According to r2SCAN, Pt6La2GeB (space group I4mm, no. 107) has a shear modulus of 50.7 GPa, a Young's modulus of 137 GPa, a Poisson ratio of 0.35, a density of 13.9 g/cm³, a hydrostatic bulk modulus of 153 GPa and a universal anisotropy index of 0.03.
At the r2SCAN level, MnRh2Te2Se2 (space group C2/m) shows a largest spin moment within a sphere of 4.22 μB.
According to r2SCAN+rVV10 shifted to the HSE06 gap, Pb2KSbCl8 (space group P2/m, no. 10) has an onset of direct absorption at 1 per μm of 3.51 eV, a calculated onset above band gap of 0.41 eV, an onset of direct absorption at 10 per μm of 3.62 eV, a direct absorption at 589 nm of 0.00 per μm and an efficiency of an ideal solar cell 0.5 μm thick by direct absorption of 1.0 %.
According to r2SCAN+U, VZnMg14O16 (space group Pmmm, no. 47) has a net magnetic moment of 0.00 μB per atom.
According to r2SCAN+rVV10 shifted to the HSE06 gap, SnBi3Cs3S8 (space group R-3m, no. 166) has a refractive index at 589 nm (across c) of 2.90 and a refractive index at 589 nm (along c) of 2.59.
At the r2SCAN+SOC level, Y2O3 (space group R-3c) shows a valence spin splitting of 0.00 meV, a valence spin splitting coefficient α of 0.00 eV Å, a conduction spin splitting of 0.00 meV and a conduction spin splitting coefficient α of 0.00 eV Å.
At the r2SCAN+rVV10 level, wurtzite HgTe (space group P63mc) shows an electrons per atom (filled shells, Hg 5d) of 10, a band centre from the Fermi level (filled shells, Hg 5d) of -7.10 eV, an electrons per atom (filled shells, Te 5s) of 1.9, a band centre from the Fermi level (filled shells, Te 5s) of -11.36 eV, an electrons per atom (filled shells, Te 5p) of 4.8 and a band centre from the Fermi level (filled shells, Te 5p) of -2.49 eV.
According to r2SCAN+U, Ba2CmWO6 (space group C2/m, no. 12) has a sizes of spin moments (with spin-orbit coupling, Cm) of 6.11 μB and a sizes of spin moments (with spin-orbit coupling, W) of 0.41 μB.
According to r2SCAN, Ag2HgSiSe2S2 (space group C2) has a distance to the next valence band of 0.41 eV.
According to r2SCAN, orthorhombic IrV has an elastic constant (C11) of 460 GPa, an elastic constant (C12) of 227 GPa, an elastic constant (C13) of 166 GPa, an elastic constant (C22) of 428 GPa, an elastic constant (C23) of 169 GPa and an elastic constant (C33) of 509 GPa.
According to r2SCAN, MgY3N (space group Cmmm, no. 65) has an interband ε2 (0.5 eV) of 37, an interband ε2 (0.75 eV) of 31, an interband ε2 (1 eV) of 23, an interband ε2 (1.25 eV) of 17, an interband ε2 (1.5 eV) of 14 and an interband ε2 (2 eV) of 16.
According to r2SCAN, In5La4Sr (space group P4/mmm, no. 123) has a colour CIELAB (L*) of 83, a colour CIELAB (a*) of -3, a colour CIELAB (b*) of 2 and a colour CIELAB (C*) of 4.
According to r2SCAN, GaLa2Si (space group Amm2, no. 38) has a bulk modulus of 60 GPa.
At the r2SCAN+rVV10 level, Sb-121 Mossbauer data on InSbBr4 (space group C2/c, no. 15) shows an isomer shift against InSb (Sb) of -6.56 mm/s, a quadrupole coupling (Sb) of 7.13 mm/s, a field gradient Vzz (Sb) of -16.3 ×10²¹ V/m² and a field gradient's asymmetry (Sb) of 0.30.
According to r2SCAN, RhCrCaP2 (space group I-4m2, no. 119) has a states at the Fermi level per eV per atom of its element (Ca 3d) of 0.15, a states at the Fermi level per eV per atom of its element (Cr 3d) of 0.77, a states at the Fermi level per eV per atom of its element (Rh 4d) of 0.49 and a states at the Fermi level per eV per atom of its element (P 3p) of 0.20.
According to r2SCAN+rVV10, hexagonal zinc telluride (space group P6_3mc, no. 186) has a distance to the next valence band of 0.00 eV.
According to r2SCAN, ZnNbHf2 (space group P4/mmm, no. 123) has a permittivity at 633 nm (ε1) of -1.3 and a permittivity at 633 nm (ε2) of 21.
At the r2SCAN level, Au3AgCa2Ge4 (space group P-4m2, no. 115) shows a nearest neighbours (Au–Ge) of 2.48 Å, a nearest neighbours (Ag–Ge) of 2.63 Å and a nearest neighbours (Ca–Ge) of 3.28 Å.
According to r2SCAN, NbNi4Pd (space group F-43m) has a nearest neighbours (Ni–Ni) of 2.34 Å, a nearest neighbours (Nb–Ni) of 2.75 Å and a nearest neighbours (Ni–Pd) of 2.75 Å.
According to r2SCAN, W4Mo (space group I4/m) has an interband ε2 (3 eV) of 22 and an interband ε2 (5 eV) of 23.
At the r2SCAN level, NaCa2RhO4 (space group Cmmm) shows a nearest neighbours (Rh–O) of 2.13 Å, a nearest neighbours (Ca–O) of 2.30 Å and a nearest neighbours (Na–O) of 2.42 Å.
At the r2SCAN level, CaGeIrO5 (space group C2/c, no. 15) shows a mean Bader basin volume (Ca) of 11.8 Å³, a mean Bader basin volume (Ge) of 7.8 Å³, a mean Bader basin volume (Ir) of 12.4 Å³ and a mean Bader basin volume (O) of 13.0 Å³.
According to r2SCAN shifted to the HSE06 gap, Zr2ON2 (space group P1, no. 1) has a refractive index at long wavelengths of 2.56, an electronic permittivity of 6.54, a refractive index at 589 nm of 2.68, a birefringence at long wavelengths of 0.020, a birefringence at 589 nm of 0.024 and a Abbe number of 16.
At the r2SCAN shifted to the HSE06 gap level, Co2VYSb2 (space group Pmn2_1, no. 31) shows a refractive index at 589 nm (along a) of 5.62, a refractive index at 589 nm (along b) of 6.30 and a refractive index at 589 nm (along c) of 5.80.
At the r2SCAN level, ZnRu3Ti4 (space group Pmmm, no. 47) shows a unscreened plasma energy of free electrons of 3.41 eV, a least unscreened plasma energy over polarisations of 2.76 eV, a lowest plasmon of 13.72 eV, a sunlight absorbed by an opaque piece of 43 %, a daylight through a 10 nm film of 15 % and a width of hyperbolic range of 0.00 eV.
According to r2SCAN, Ni4Zr3Y2 (space group P2_1/c, no. 14) has a states at the Fermi level per eV per atom of its element (Y 4d) of 0.77, a states at the Fermi level per eV per atom of its element (Zr 4d) of 1.07 and a states at the Fermi level per eV per atom of its element (Ni 3d) of 0.35.
According to r2SCAN, Ga4ZnAu3Ba2 (space group P-4m2, no. 115) has a formation energy of -0.57 eV per atom.
According to r2SCAN+SOC, InVCl2F (space group P4/mmm) has a magnetic anisotropy constant of -0.038 MJ/m³ and a magnetic anisotropy energy of -0.025 meV per magnetic atom.
At the HSE06 level, Bi2Sn2KRb (space group P3m1, no. 156) shows a calculated band gap of 0.15 eV.
According to r2SCAN shifted to the HSE06 gap, Ba3Bi2PuO9 (space group P-3m1) has a refractive index at 589 nm (across c) of 2.65 and a refractive index at 589 nm (along c) of 2.73.
At the r2SCAN level, Ga7Ba2Ge (space group P-4m2, no. 115) shows a mean interband ε2 from 800 to 2500 nm of 29.
At the r2SCAN+U level, Ni3TiSn2P6O24 (space group R3, no. 146) shows a formation energy of -2.21 eV per atom.